With one-shot HSE06 on r2SCAN+rVV10 orbitals and geometries, we obtain for a free-standing (011) slab of monoclinic (P21/c) Hf$_{0.5}$Zr$_{0.5}$O$_{2}$ with 8 cation layers (Hf and Zr in alternate planes, with 3 × (O replaced by 2 F) on each face per 38 Å² cell) (remark: not checked against measurements; the k-mesh can miss a band edge) an EA (bulk band edge, mean of both faces) of 5.03 eV.